DFT results

With r²SCAN, we obtain for tetragonal Ce4US10 (I4/m) a net magnetization of 0.13 μ_B/atom.
Calculations on monoclinic CuBS2 (P21) with r²SCAN yield a bulk modulus B0 of 65 GPa.
With r²SCAN, we obtain for orthorhombic Na2Si2O5 (Pbcn) a hole effective mass along c of 5.5 m₀, a b-axis hole effective mass of 9.0 m₀ and a hole effective mass along the a axis of 9.8 m₀.
Calculations on rhombohedral BaPdCuAl (R3m) with r²SCAN yield a hyperbolic spectral bandwidth Δ(ħω) of 0.00 eV and an average imaginary part of the interband relative permittivity (800–2500 nm) of 17.
With r²SCAN, we obtain for La2RuIr3Ge4 (P-4m2) a ⟨V_Bader⟩(La) of 20.3 Å^3, a ⟨V_Bader⟩(Ru) of 18.8 Å^3, a ⟨V_Bader⟩(Ir) of 22.6 Å^3 and a ⟨V_Bader⟩(Ge) of 15.0 Å^3.
Calculations on CeFe4Al8 (I4/mmm) with r²SCAN yield a shortest Fe–Fe distance of 2.49 Å, a minimum iron–aluminum bond distance d_min of 2.54 Å and a minimum cerium–aluminum bond distance d_min of 3.04 Å.
With r²SCAN, we obtain for tetragonal TiPtAu (P4/nmm) a density of states at the Fermi level with spin-orbit coupling of 0.40 per eV per atom.
With r²SCAN, we obtain for monoclinic Rb2Y2PtO6 (C2/m) a minimum platinum–oxygen bond distance d_min of 2.08 Å, a minimum yttrium–oxygen bond distance d_min of 2.27 Å and a minimum rubidium–oxygen bond distance d_min of 2.84 Å.
Calculations on tetragonal Hg2SiSe4 (I-4) with r²SCAN+rVV10 yield an electron effective mass m* of 0.15 m₀.
With r²SCAN, we obtain for tetragonal VNi12Ga3 (P4/mmm) a (ρλ)_max (worst transport axis) of 37.5 ×10⁻¹⁶ Ω m² and a transport spin polarization of 3 %.
With r²SCAN, we obtain for hexagonal Na9Sn4 (P63/mmc) an unscreened plasma frequency of 2.76 eV, a root-mean-square Fermi velocity of 5.21 ×10⁵ m/s, an interconnect figure of merit ρλ of 34.9 ×10⁻¹⁶ Ω m², a lowest plasma frequency ωp of 1.41 eV, a max. plasma freq. of 3.23 eV and a resistivity–mean free path product along the best axis of 25.8 ×10⁻¹⁶ Ω m².
With HSE06, we obtain for monoclinic SrCr2(SeO3)4 (P2/m) a largest unsigned sphere-projected magnetic moment among chromium sites of 2.46 μ_B.